Calculated properties

beta-silicon nitride, gold interstitial, charge -2, spin 1/2, about Cs symmetry, nucleus: N with 4 Si at 1.76 to 2.05 Å, 1.88 Å from the atom with the most spin by r2SCAN on HSE06 geometries (remark: this charge is never the stable one) => ¹⁴N nuclear quadrupole coupling constant -0.79 MHz, Voronoi spin population of the atom 0.131 electrons
sinoite (disilicon dinitride oxide), nitrogen-on-oxygen antisite defect complexed with an oxygen vacancy defect, charge 0, spin 1/2, about Cs symmetry, nucleus: N with 2 Si at 1.69 Å, part of the defect and with the most spin by r2SCAN on HSE06 geometries => ¹⁴N nuclear quadrupole coupling constant 5.07 MHz, Voronoi spin population of the atom 0.782 electrons
hexagonal gallium nitride, gallium-on-nitrogen antisite defect, charge +3, spin 1/2, about Cs symmetry, nucleus: N with 4 Ga at 1.93 to 1.96 Å, 2.91 Å from the atom with the most spin, mean of 2 alike by r2SCAN on HSE06 geometries (remark: this charge is never the stable one) => ¹⁴N nuclear quadrupole coupling constant 0.45 MHz, Voronoi spin population of the atom 0.100 electrons
α-quartz SiO2 in P3221, Al on Si's site next to N on O's site, charge +1, spin 1/2, about C1 symmetry, nucleus: N with 1 O at 1.34 Å, 1 Si at 1.82 Å and 1 Al at 1.92 Å, part of the defect and with the most spin by DD-PBE0 on HSE06 geometries (remark: the sign means little, as η is near 1) => ¹⁴N nuclear quadrupole coupling constant -5.43 MHz